Computed values

Formula, System, Theory, Remark, Result
clean Au(111) surface after uptake of 13.7 O atoms/nm², "removal of one surface atom as AuO(g), 0.87 nm² cell", RPBE//r²SCAN+rVV10, "not checked against measurements; a rebuilt layer, which a real surface needn't reach; an upper bound", "removal energy at the easiest site found, with any ligands taken from the surface 3.26 eV"
α-quartz SiO2(10-10) with 7.6 vicinal silanols per nm², "band of the symmetric C-H stretch of CH3 bonded to Si (3 modes per cell) at the reacting site after the step O-H* + SiMe3(NMe2) → O-SiMe3* + HNMe2, 1.3 nm² cell", PBEsol, not checked against measurements; the product may have lower forms, out-of-plane IR intensity per cell 6.5 km/mol
a-InGaZnO (In:Ga:Zn = 10:1:1), "O atom (bonded to 3 In; to 4 In without the defect; 2.44 Å from the defect) at an O vacancy (charge +2; the missing O was bonded to 3 In; nearest metals In at 1.8 Å, In at 2.4 Å, In at 2.5 Å, In at 3.2 Å and In at 3.3 Å)", r²SCAN, "not checked against measurements; a learned potential made the glass; without the cell's charged background, about 0.2 eV higher per unit of positive charge; with the core hole its sign may differ", O 1s XPS binding energy shift (initial-state approximation) referenced to the mean of all O sites in the defect-free film 0.17 eV; initial-state O 1s core-level shift (CLS) from the same atom's binding energy in the pristine structure -0.12 eV
"Si(111), with one Br on each top Si atom", "etch step (*Si)3SiBr + MeOH(g) → (*Si)3Si(OCH3) + HBr(g) (MeOH replacing Br), 1.15 nm² cell", r²SCAN+rVV10, -, "Δμz per cell (TS − initial surface, z pointing out of the surface) 0.20 e Å; charge q on the reacting Si at the TS geometry by Hirshfeld partitioning 0.15 e; charge q on the reacting Br at the TS geometry by Hirshfeld partitioning -0.16 e; charge q on the reacting O at the TS geometry by Hirshfeld partitioning -0.11 e; charge q on the reacting H at the TS geometry by Hirshfeld partitioning 0.08 e; dipole moment change Δμz per cell (z pointing out of the surface, after minus before the step, any volatile product removed) 0.12 e Å"
one Mg atom on substrate-free monolayer 1H-MoSe2 with a Mo-centred vacancy including three of its first-shell Se atoms (cut from the top face), -, rev-vdW-DF2 on r²SCAN+rVV10 geometries, the same calculation in r2SCAN+rVV10 missed its lab check, E_sheet + E_free atom − E_sheet+atom at the most stable site 2.32 eV; saddle-point energy for permeation relative to the free atom -1.99 eV; ΔE_min (ref. adatom on pristine sheet) -1.98 eV; energy at the top of the pass-through path measured from the adatom state on the pristine monolayer -1.65 eV
bare monoclinic-phase HfO2 (-111) substrate, "N atom (bonded to 2 C and Sn; one of 2 alike) of intact adsorbed Sn(NMe2)4, coverage 0.76 per nm²", r²SCAN on r²SCAN+rVV10 geometries, -, Bader atomic charge q(N) in the electronic ground state -1.30 e; Bader charge of N with the core hole (hole charge included) -1.21 e; Bader electron gain ΔN of the adsorbate in response to core ionization (overestimates the transferred charge) 0.16; range of initial-state N 1s core-level shifts among like atoms (max − min) 0.14 eV
(111) face of bare aluminum, "ordered monolayer of the alkyne C12H5F17 (R-C≡CH → RCC* + ½ H2, R = 1H,1H,2H,2H-perfluorodecyl), 2.9 molecules per nm², 1 per cell", rev-vdW-DF2, not checked against measurements; a thicker slab binds a little more weakly, energy change per molecule on reaction of the gas with the uncoated surface (negative if energy is released) -1.15 eV; reaction energy per unit area relative to the uncoated surface and gas-phase molecules (negative = favorable) -3.4 eV/nm²
product adduct in the gas-phase ligand-exchange reaction of WBr5 with GeH4 to give WHBr4 and GeH3Br, doublet, ωB97X-D3(BJ), -, Ge–Br separation for the bond created by the reaction 2.34 Å; Ge–Br Mayer BO (bond made in the reaction) 0.87